Calculated properties

Task: estimate the HSE06 hybrid DFT result for a sheet of Ag2WSe4 in I-42m (1 layer).
Answer: calculated energy gap 1.9 eV

Q: What does r²SCAN+rVV10 give for the (110) face of ordered InGa0.5Al0.5Se3 in C2/c (8.7 Å thick layer)?
A: The calculated energy gap is 1.6 eV.

Q: What does r2SCAN meta-GGA give for the (110) face of CaLi2I4 in C2/m (4.3 Å thick layer)?
A: The calculated energy gap is 4.2 eV.

Q: What does r2SCAN meta-GGA give for the (100) face of Al3PdSr in I4mm (13.0 Å thick layer)?
A: The calculated energy gap is 0.0 eV.

Task: estimate the SCAN+rVV10 result for In2Sc3Mg in P4/mmm.
Answer: calculated energy gap 0.0 eV

Task: estimate the DFT (PBEsol) result for Au2CuRuLa4 in Pmm2.
Answer: calculated energy gap 0.0 eV

Task: estimate the r²SCAN+SOC result for the (110) surface of CaYAuSn in F-43m (12.9 Å film).
Answer: calculated energy gap 0.0 eV

Q: What does RS-DDH give for Al7P4SbAs2 in P1?
A: The calculated energy gap is 2.0 eV.